formula, space group, case, functional, remark, result
(100)-oriented tetragonal Ru₂SrGeAs surface, No. 107, thickness t = 8.5 Å, MS-PBEl, doubtful: it includes the strain energy of another functional's geometry, surface energy 1.59 J/m²
monoclinic CuCa₄, No. 9, -, r2SCAN, -, lattice constant a 9.644 Å; lattice constant b 9.669 Å; lattice constant c 7.377 Å
Ba2BiTaO6, R-3, "Pb substituting for Bi, 1 in 4", r2SCAN, -, lattice constant a 6.093 Å; lattice constant c 14.71 Å; mean distance from the doped site to its 6 nearest neighbours 2.333 Å; change in volume per atom -0.267 %
La6TaO12, R-3, "neutral H interstitial, 38-atom cell", r2SCAN, -, largest shift of a host atom 0.237 Å
tetragonal ordered PbSe₀.₅Te₀.₅, No. 129, "neutral Pb-on-Se antisite defect, calculated in a cell of 32 atoms", HSE06, doubtful, net spin moment of the cell 2 μB; largest spin moment on one atom 0.551 μB
(110)-oriented tetragonal AlZn₂La₃ surface, No. 123, thickness t = 7.8 Å, HISS+SOC, doubtful: it includes the strain energy of another functional's geometry, surface energy 0.86 J/m²
Pt2B, P63/mmc, "Hf substituting for Pt, 1 in 16", PBEsol, -, density of states within about 0.4 eV of the Fermi level 0.410 states/eV per atom
IrRhCoNi, R3m, "(11-20) surface, 3.9 Å film", r2SCAN, -, density of states within about 0.2 eV of the Fermi level 1.145 states/eV per atom; spin polarisation near the Fermi level -19.00 %; largest spin moment on one atom 2.227 μB
(010)-oriented monoclinic Bi₂MnMgS₄Br₂ surface, No. 12, thickness t = 7.8 Å, HISS, not the ground state, electron affinity 3.64 eV
orthorhombic Al₆CuPt₂, No. 71, "neutral Al-on-Cu antisite defect, 36-site supercell, all Δμ = 0 relative to the elemental phases", PBEsol, -, defect formation energy 0.78 eV
4H-SnS₂, No. 186, "Cr substituting for Sn, substituted fraction x = 1/8", r2SCAN+rVV10, "doubtful: the moment doesn't fit the electron count, so bands are partly filled on this k-mesh", net spin moment of the cell 2.435 μB; largest spin moment on one atom 2.778 μB
hexagonal V₃TaTe₈, No. 187, "Sb substituting for Te (site 4 of 4), substituted fraction x = 1/24", r2SCAN+rVV10, -, density of states within about 0.4 eV of the Fermi level 0.448 states/eV per atom; spin polarisation near the Fermi level 34.60 %; largest spin moment on one atom 1.425 μB